[r2SCAN+SOC] Sn5Ge11 in Pmm2, Sb substituting for Sn (site 1 of 3), 1 in 10: N(E) within ~0.4 eV of EF = 0.117 states/eV per atom
[r²SCAN] NiFe in R-3m, neutral missing Fe atom (VFe), 32-atom supercell, Ni-rich conditions (remark: doubtful: it includes the strain energy of another functional's geometry): defect formation energy = 1.68 eV
[GGA-PBE] trigonal Mg3Bi2, (11-20) facet, film 7.1 angstroms in thickness: mean nearest-neighbour distance = 2.958 angstrom, film thickness measured between the outermost atomic centers = 5.186 angstrom, min. internuclear distance = 2.925 angstrom
[r2SCAN+rVV10] hexagonal close-packed Al, substitutional In impurity (InAl), doped with 1.39% indium (remark: doubtful): N(E) within ~0.4 eV of EF = 0.460 states/eV per atom
[MEAM (force field)] Fe2CoNi in P4/mmm, (1 1 0) facet, film 8.2 angstroms in thickness: surface energy σ = 2.02 J m-2
[PW91] Ga2Al4AsP2Sb3 in Pm: direction-averaged hole mass mh (harmonic mean) = 0.182 mₑ
[GGA-PBEsol] W3Cr2MoN6 in R3: mass per unit volume = 12.43 g/cm^3, mean nearest-neighbour distance = 2.101 angstrom, length of lattice vector a = 4.831 angstrom, lattice parameter c = 16.57 angstrom, average distance from Mo to its 6 nearest neighbors = 2.138 angstrom, average distance from Cr to its 6 nearest neighbors = 2.110 angstrom
[r2SCAN+D3(BJ)] alpha-TiCl3 in R-3, 2D form, 1L nanosheet: calculated VBM–CBM gap = 0.62 eV
[PBE+D3(BJ)] Sn2ZnO3 in P21/m, 2D form, 1L nanosheet: electron affinity (EA) = 2.88 eV
[r²SCAN] AgAu in P4/mmm: N(E) within ~0.4 eV of EF = 0.259 states/eV per atom
[GGA-PBEsol] orthorhombic Cd2SnO4, (0 1 0) facet, film 5.0 angstroms in thickness: electron affinity (EA) = 4.77 eV
[r²SCAN] L12 MgAg3 in Pm-3m, (1 1 1) facet, film 7.1 angstroms in thickness: surface energy σ = 0.93 J m-2
[r²SCAN] Ba3Zr2SnO9 in Cmmm: volume per atom = 14.6 A^3/atom
[r²SCAN] EuSrO2 in P4/mmm, (1 1 0) facet, film 5.1 angstroms in thickness (remark: doubtful): N(E) within ~0.2 eV of EF = 0.630 states/eV per atom, spin polarisation near the Fermi level = 94.28 %
[GGA-PBEsol] θ-Al2O3 in C2/m, Ga substituting for Al (4-fold site), 1 in 16: calculated largest energy gap near the Fermi level = 4.019 eV, calculated HOMO-LUMO energy gap ΔEHL = 4.019 eV; vs experimental value: undoped Al2O3 (θ, C2/m): band gap 7.4 eV
[WC] Sc2TiSiO7 in Cm, (0 1 0) facet, film 4.3 angstroms in thickness (remark: doubtful: it includes the strain energy of another functional's geometry): surface energy σ = 1.50 J m-2
[rev-vdW-DF2] BiSbSeTe2 in C2/m, 2D form, 2-layer slab: valence band maximum below the vacuum level = 5.11 eV
[revPBE] AuCuSn8 in C222, (1 0 0) facet, film 6.7 angstroms in thickness: N(E) within ~0.2 eV of EF = 0.385 states/eV per atom
[r²SCAN] TiTaGe2Si2 in C2, In substituting for Si (10-fold site), 25% In: N(E) within ~0.4 eV of EF = 0.281 states/eV per atom
[GGA-PBE] Cd3S2Se in P3m1, (11-20) facet, film 8.5 angstroms in thickness: surface energy σ = 0.30 J m-2
[GGA-PBEsol] In4AlGaAs6 in Cm, neutral missing In atom (VIn) (site 2 of 2), supercell size: 36 atoms, reference: pure elements: defect formation energy = 3.34 eV
[r²SCAN] LiCo2 in P63/mmc, Ni-for-Co substitution (NiCo) (site 1 of 2), doped with 4.17% nickel: N(E) within ~0.4 eV of EF = 0.682 states/eV per atom, spin polarisation near the Fermi level = -64.10 %, total magnetic moment per cell = 39.35 Bohr magnetons, maximum atom-resolved spin moment = 1.952 Bohr magnetons
[DFT-LDA] NbWSSe3 in P3m1, neutral Nb vacancy, 24-atom cell, from the pure elements (remark: doubtful: it includes the strain energy of another functional's geometry): defect formation energy = 5.05 eV
[GGA-PBEsol] delta-TiN, (0 0 1) facet, film 10.6 angstroms in thickness (remark: doubtful: it includes the strain energy of another functional's geometry): surface energy σ = 1.55 J m-2
[GGA-PBEsol] NbZrTiN3 in Fmm2: calculated VBM–CBM gap = 0.00 eV
[GGA-PBE] ordered HgS0.5Te0.5 in P-4m2, As-for-S substitution (AsS), 1-in-8 doping, with -0.5% equibiaxial strain parallel to (001): length of lattice vector a = 4.461 angstrom, lattice parameter c = 6.370 angstrom, average nearest-neighbor distance at the 4-coordinate dopant site = 2.611 angstrom, relative change in volume per atom = 0.327 %
[DFT-LDA] TaSn2S5Se in Cm, sheet, 1 layer: WF = 6.03 eV
[GGA-PBEsol] BaCu2PAs in I4mm, (1 0 0) facet, film 6.1 angstroms in thickness: mean nearest-neighbour distance = 2.482 angstrom, film thickness measured between the outermost atomic centers = 4.484 angstrom, min. internuclear distance = 2.203 angstrom
[GGA-PBE] NbVO5 in Pmn21, (1 0 0) facet, film 9.3 angstroms in thickness: mean nearest-neighbour distance = 1.745 angstrom, film thickness measured between the outermost atomic centers = 8.495 angstrom, min. internuclear distance = 1.594 angstrom
[GGA-PBE] K3TaNb2O9 in P4mm, neutral missing O atom (VO) (site 3 of 6), supercell size: 30 atoms, reference: pure elements: defect formation energy = 5.59 eV
[GGA-PBEsol] Sn2GePb in P3m1, (11-20) surface, 9.2 Å film (remark: doubtful: it includes the strain energy of another functional's geometry): surface energy σ = 0.37 J m-2
[GGA-PBEsol] Ta2NbGe6 in C222: volume per atom = 15.8 A^3/atom